Simulation summary

Crystal	Space group	System	Method	Tensile surface stress averaged over directions [N/m]
(100)-oriented Cu$_{2}$SnSeS$_{2}$ surface	Cmc2$_{1}$	outermost layer CuS, subsurface SnSe	DFT-r2SCAN	-0.5